{"formula": "Pb2ZrO5 (lead zirconium oxide)", "sg": "No. 14", "xc": "r²SCAN+rVV10", "formation energy per atom [eV/atom]": -2.1}
{"formula": "ordered Mg0.5Zn0.5Te", "sg": "No. 122", "xc": "r2SCAN", "formation energy per atom [eV/atom]": -0.8}
{"formula": "ZrTi3Mn6Cu2 intermetallic", "sg": "No. 156", "xc": "r2SCAN", "formation energy per atom [eV/atom]": -0.1}
{"formula": "ScFe3Co2 intermetallic", "sg": "No. 191", "xc": "r2SCAN", "formation energy per atom [eV/atom]": -0.1}
{"formula": "CuTi2MoO6 (copper titanium molybdenum oxide)", "sg": "No. 146", "xc": "r²SCAN+U", "formation energy per atom [eV/atom]": -2.5}
{"formula": "NiCoSnS4 (nickel cobalt tin sulfide)", "sg": "No. 1", "xc": "r²SCAN+rVV10", "formation energy per atom [eV/atom]": -0.4}
{"formula": "ZnGa2O2 (zinc gallium oxide)", "sg": "No. 14", "xc": "r2SCAN", "formation energy per atom [eV/atom]": -1.3}
{"formula": "ScCr2Zn intermetallic", "sg": "No. 99", "xc": "r2SCAN", "formation energy per atom [eV/atom]": -0.1}
{"formula": "Yb2MoN4 (ytterbium molybdenum nitride)", "sg": "No. 18", "xc": "r2SCAN", "formation energy per atom [eV/atom]": -1.1}
{"formula": "alpha-sodium aluminate", "sg": "No. 166", "xc": "r²SCAN+U", "formation energy per atom [eV/atom]": -2.9, "measured": "NaAlO2 (Pna21): formation enthalpy -1133 kJ/mol, or -2.936 eV/atom (298 K)"}
{"formula": "Tl2CuF6", "sg": "I-4m2", "xc": "HSE06", "formation energy per atom [eV/atom]": -1.8}
{"formula": "Sc2Si5Sb3", "sg": "No. 160", "xc": "r²SCAN+rVV10", "formation energy per atom [eV/atom]": -0.2}
{"formula": "nickel selenide (NiSe)", "sg": "No. 36", "xc": "r²SCAN+rVV10", "formation energy per atom [eV/atom]": -0.3, "measured": "NiSe (phase not stated): formation enthalpy -14.1 kcal/mol, or -0.306 eV/atom (298 K)"}
{"formula": "Ta2Ni4Ir3Se (tantalum nickel iridium selenide)", "sg": "No. 139", "xc": "r²SCAN+rVV10", "formation energy per atom [eV/atom]": -0.5}
{"formula": "Ta2VO7 (tantalum vanadium oxide)", "sg": "No. 65", "xc": "r²SCAN+U+rVV10", "formation energy per atom [eV/atom]": -2.9}
{"formula": "Mg3ZnS4", "sg": "P-43m", "xc": "r2SCAN", "formation energy per atom [eV/atom]": -1.5}
{"formula": "Mg2Ti2Se5", "sg": "C2/m", "xc": "r²SCAN+rVV10", "formation energy per atom [eV/atom]": -1.4}
{"formula": "Zn2Ni2CoP2S2", "sg": "No. 160", "xc": "r²SCAN+rVV10", "formation energy per atom [eV/atom]": -0.6}
{"formula": "Ba3LaWAs5", "sg": "P-1", "xc": "r2SCAN", "formation energy per atom [eV/atom]": -1.1}
{"formula": "CoRh3O6", "sg": "P-3m1", "xc": "r²SCAN+U", "formation energy per atom [eV/atom]": -1.1}
{"formula": "ZrMoGa3 intermetallic", "sg": "No. 51", "xc": "r2SCAN", "formation energy per atom [eV/atom]": -0.3}
{"formula": "SrCo3P4O14", "sg": "No. 14", "xc": "r²SCAN+U", "formation energy per atom [eV/atom]": -2.4}
{"formula": "WCu3As4 (tungsten copper arsenide)", "sg": "No. 8", "xc": "r²SCAN+rVV10", "formation energy per atom [eV/atom]": 0.0}
{"formula": "chalcopyrite AgInS2", "sg": "I-42d", "xc": "r²SCANh", "formation energy per atom [eV/atom]": -0.6}
{"formula": "Mg3WO6 (magnesium tungsten oxide)", "sg": "No. 148", "case": "non-spin-polarized", "xc": "r2SCAN", "formation energy per atom [eV/atom]": -2.8}
{"formula": "La2Sc4O9 (lanthanum scandium oxide)", "sg": "No. 12", "xc": "r2SCAN", "formation energy per atom [eV/atom]": -3.7}
{"formula": "Ta2MoC2 (tantalum molybdenum carbide)", "sg": "No. 70", "xc": "r2SCAN", "formation energy per atom [eV/atom]": -0.5}
{"formula": "V3MnB8 (vanadium manganese boride)", "sg": "No. 191", "xc": "r2SCAN", "formation energy per atom [eV/atom]": -0.6}
{"formula": "Mn2Au3Si (manganese gold silicide)", "sg": "No. 194", "xc": "r2SCAN", "formation energy per atom [eV/atom]": -0.2}
{"formula": "Cs2BaMn4P4 (cesium barium manganese phosphide)", "sg": "No. 139", "xc": "r²SCAN+rVV10", "formation energy per atom [eV/atom]": -0.8}
{"formula": "Y2PtSe4 (yttrium platinum selenide)", "sg": "No. 14", "xc": "r²SCAN+rVV10", "formation energy per atom [eV/atom]": -1.6}
{"formula": "Mg3GeO5", "sg": "No. 166", "xc": "r2SCAN", "formation energy per atom [eV/atom]": -2.7}